Simulation summary

PET-OMAD-S (machine-learned potential) gives As substituting for Sc (8-fold site) in Sc5Si3 in P63/mcm (1 in 20) a substitution energy E_sub of 1.4 eV.
HSE06 hybrid DFT predicts that the (100) surface of Mg5Zn4 in I4/mmm, No. 139 (d_slab = 17.5 Å) has an average DOS within approximately ±0.2 eV of the Fermi level of 0.342 states/eV per atom.